DFT results

Mg2Si (space group P-62m), (10-10) surface, 12.2 Å film
functional: mTASK
density of states within about 0.2 eV of the Fermi level: 0.139 states/eV per atom

MgRhNiIn intermetallic (space group F4̄3m), (110) slab, 4.4 Å thick layer
functional: hybrid DFT (HSE06)
density of states within about 0.2 eV of the Fermi level: 0.410 states/eV per atom

ruthenium platinum phosphide (RuPtP) (space group F4̄3m), (110) slab, 11.8 Å thick layer
functional: DFT-PBEsol
remark: doubtful
density of states within about 0.2 eV of the Fermi level: 0.541 states/eV per atom

Zr₂TaFe intermetallic, film, in (110) orientation,, ≈9-Å-thick layer
functional: DFT-PBEsol
density of states within about 0.2 eV of the Fermi level: 0.973 states/eV per atom
spin polarisation near the Fermi level: -1.99 %

Ir₃Ni intermetallic (space group P6̄m2), (112̄0) slab, 6.7 Å thick layer
functional: DFT-PBEsol
density of states within about 0.2 eV of the Fermi level: 1.581 states/eV per atom

Co₄Cu intermetallic (space group I4/m), (101) slab, 8.9 Å thick layer
functional: DFT-PBEsol
density of states within about 0.2 eV of the Fermi level: 1.132 states/eV per atom
spin polarisation near the Fermi level: -71.66 %
largest spin moment on one atom: 1.890 μB

Fe4RhPd4 (space group I4/mmm), (110) surface, 11.2 Å film
functional: BLYP
density of states within about 0.2 eV of the Fermi level: 1.106 states/eV per atom
spin polarisation near the Fermi level: -65.40 %
largest spin moment on one atom: 3.177 μB

Ti₂TaMo₆ intermetallic (space group C2/m)
functional: DFT-PBEsol
density of states within about 0.2 eV of the Fermi level: 0.845 states/eV per atom
shear modulus (Hill average): 89.84 GPa
Young's modulus (Hill average): 238.2 GPa
Poisson's ratio (Hill average): 0.325
longitudinal speed of sound in a polycrystal: 5.867 km/s
transverse speed of sound in a polycrystal: 2.985 km/s

Sr2Sb2Te, (101) film, about 12 Å thick (on the ordered crystal's own axes), with Nb for the outermost Sb
functional: DFT-PBEsol
density of states within about 0.2 eV of the Fermi level: 1.238 states/eV per atom

hafnium molybdenum nitride (HfMoN₂) (space group Pnma), (100) slab, 13.6 Å thick layer
functional: BLYP
density of states within about 0.2 eV of the Fermi level: 0.348 states/eV per atom

Pd3Au (space group I4/mmm)
functional: hybrid DFT (HSE06)
density of states within about 0.2 eV of the Fermi level: 1.037 states/eV per atom
mean Fermi velocity: 3.227 10⁵ m/s

YZrB4 (space group P6/mmm), (11-20) surface, 4.8 Å film
functional: DFT-PBEsol
density of states within about 0.2 eV of the Fermi level: 0.336 states/eV per atom

zirconium platinum silicide (Zr₄PtSi) (space group P4/mcc), (101) slab, 4.2 Å thick layer
functional: HSE12
density of states within about 0.2 eV of the Fermi level: 0.768 states/eV per atom

BaPdP (space group P-6m2), (11-20) surface, 10.4 Å film
functional: DFT-PBEsol
density of states within about 0.2 eV of the Fermi level: 0.743 states/eV per atom

ScZrRuAg intermetallic (space group P4mm), (110) slab, 6.7 Å thick layer
functional: vdW-DF3-opt1
density of states within about 0.2 eV of the Fermi level: 0.738 states/eV per atom

SrCuBi intermetallic (space group P6̄m2), (112̄0) slab, 9.1 Å thick layer
functional: DFT-PBEsol
density of states within about 0.2 eV of the Fermi level: 0.208 states/eV per atom